Simulation summary

With HSE06@PBE, we obtain for phenacite-type Ge3N4 a calculated lowest direct bandgap of 3.600 eV.